Simulation summary

When zircon-type hafnium silicate (at 15 GPa) is calculated with PBE0, the calculated direct band gap is 8.920 eV.